Simulation summary

[DFT-HSE06] Sm3OsO7 (space group Cmcm) (remark: 4f levels left out): calculated direct band gap = 2.54 eV
[DFT-HSE06] K3Li2CdF9 (space group P-3m1): calculated direct band gap = 0.15 eV
[DFT-HSE06] Sr2GdCu2GaO7 (space group Ima2): calculated direct band gap = 3.39 eV
[DFT-HSE06] Na2CaNbF8 (space group I-4m2): calculated direct band gap = 2.19 eV
[DFT-HSE06] TiOF (space group P2/m): calculated direct band gap = 1.70 eV
[GW (G0W0 from r²SCAN)] CaTa2N4 (space group Cmcm): calculated direct band gap = 1.58 eV, VBM quasiparticle weight Z = 0.76, CBM quasiparticle weight Z = 0.78, calculated band-gap energy (incl. SOC) = 1.13 eV, calculated minimum direct band gap with spin-orbit coupling = 1.58 eV
[DFT-r2SCAN] Ba2HfF8 (space group Pnma): calculated direct band gap = 7.66 eV, calculated band-gap energy (incl. SOC) = 7.64 eV
[DFT-HSE06] ZnS2O6·6H2O (space group P-1): calculated direct band gap = 7.32 eV, calculated band-gap energy (incl. SOC) = 7.19 eV
[DFT-HSE06] C4H10INO (space group P21/c): calculated direct band gap = 5.61 eV, calculated band-gap energy (incl. SOC) = 5.38 eV, calculated minimum direct band gap with spin-orbit coupling = 5.38 eV
[DFT-HSE06] Ag2Mn2Fe(PO4)3 (space group C2): calculated direct band gap = 1.89 eV
[DFT-HSE06] dimorphite (As4S3): calculated direct band gap = 2.71 eV, calculated band-gap energy (incl. SOC) = 2.71 eV
[DFT-HSE06] MnInBr3 (space group Pnma): calculated direct band gap = 2.87 eV